Computed values

* Ac6O12Tc (R-3, No. 148): DFT (r2SCAN) m* of holes parallel to the (001) plane 4.4 m₀, c-axis hole mass mh,c 6.1 m₀
* BLi3N2 (P42/mnm, No. 136): DFT (r2SCAN) m* of holes parallel to the (001) plane 0.99 m₀
* Sb2SrTe4 (Cmcm, No. 63): r²SCAN+rVV10 effective hole mass parallel to a 0.24 m₀, b-axis hole mass mh,b 0.35 m₀, c-axis hole mass mh,c 0.39 m₀
* RaC2O4·H2O (C2/m, No. 12): DFT (r2SCAN) b-axis hole mass mh,b 1.5 m₀, hole effective mass mh* at 10° from [001] 6.3 m₀, hole effective mass at 10° from the normal to the bc plane 45 m₀
* C10H20F2N2O2Si2 (P21/c, No. 14): r²SCAN+rVV10 hole effective mass mh* at 7° from [001] 3.9 m₀, hole effective mass at 7° from the normal to the bc plane 6.3 m₀, b-axis hole mass mh,b 6.7 m₀
* Cl6CsNaTh (P-31c, No. 163): r²SCAN+rVV10 m* of holes parallel to the (001) plane 18 m₀, c-axis hole mass mh,c 16 m₀
* RhSF (P3m1): r²SCAN+rVV10 m* of holes parallel to the (001) plane 1.7 m₀, c-axis hole mass mh,c 0.81 m₀
* Lu2O4Sr (Pnma, No. 62): DFT (r2SCAN) c-axis hole mass mh,c 2.6 m₀, effective hole mass parallel to a 2.9 m₀, b-axis hole mass mh,b 3.3 m₀
* Ba3GdIrO6 (R-3c, No. 167): DFT (r2SCAN) m* of holes parallel to the (001) plane 5.1 m₀, c-axis hole mass mh,c 7.5 m₀
* C12H20N2O (P21, No. 4): r²SCAN+rVV10 effective hole mass along a direction 2° from the a axis 6.3 m₀, b-axis hole mass mh,b 7.7 m₀, m* of holes at 2° from the normal to (001) 34 m₀
* AcNa2PmTe4 (P2/m, No. 10): r²SCAN+rVV10 hole effective mass perpendicular to the bc plane 0.50 m₀, c-axis hole mass mh,c 1.6 m₀, b-axis hole mass mh,b 1.6 m₀
* Rb2SrTe4U (P2/m, No. 10): r²SCAN+rVV10 b-axis hole mass mh,b 0.40 m₀, hole effective mass at 6° from the normal to the bc plane 4.7 m₀, hole effective mass mh* at 6° from [001] 14 m₀
* C2LaLiN4 (P21/m, No. 11): DFT (r2SCAN) hole effective mass at 8° from the normal to the bc plane 0.72 m₀, b-axis hole mass mh,b 1.8 m₀, hole effective mass mh* at 8° from [001] 2.5 m₀
* CsBiMgBr6 (P312): r²SCAN+rVV10 m* of holes parallel to the (001) plane 10 m₀, c-axis hole mass mh,c 46 m₀
* FeO8Re2 (C2/m, No. 12): r²SCAN+U+rVV10 b-axis hole mass mh,b 1.6 m₀
* AcNpSe4Tl2 (P2/m, No. 10): r²SCAN+rVV10 b-axis hole mass mh,b 0.28 m₀, effective hole mass mh parallel to [101] 3.5 m₀
* Rb2Ge2Se5 (C2/c): r²SCAN+rVV10 hole effective mass at 8° from the normal to the bc plane 1.6 m₀, b-axis hole mass mh,b 1.8 m₀, hole effective mass mh* at 8° from [001] 4.7 m₀
* O12P2SSn2 (Cc, No. 9): DFT (r2SCAN) effective hole mass along a direction 20° from the a axis 3.2 m₀, b-axis hole mass mh,b 3.2 m₀, m* of holes at 20° from the normal to (001) 14 m₀
* YScWO6 (P-31c): DFT (r2SCAN) m* of holes parallel to the (001) plane 6.6 m₀, c-axis hole mass mh,c 2.9 m₀
* O6SeSr3 (Cc, No. 9): DFT (r2SCAN) b-axis hole mass mh,b 20 m₀, effective mass of holes in a direction inclined at 13° to [10−1] 27 m₀, effective mass of holes in a direction inclined at 13° to [101] 31 m₀
* KO2PaSe (P4mm, No. 99): DFT (r2SCAN) m* of holes parallel to the (001) plane 1.0 m₀, c-axis hole mass mh,c 2.1 m₀
* CaCuTe3Y (Cmcm, No. 63): r²SCAN+rVV10 c-axis hole mass mh,c 0.27 m₀, effective hole mass parallel to a 1.0 m₀, b-axis hole mass mh,b 1.2 m₀
* Li4O6ScU (C2, No. 5): r²SCAN+U hole effective mass mh* at 3° from [001] 36 m₀
* C4H4N6 (Fdd2, No. 43): r²SCAN+rVV10 c-axis hole mass mh,c 3.7 m₀, effective hole mass parallel to a 7.3 m₀, b-axis hole mass mh,b 28 m₀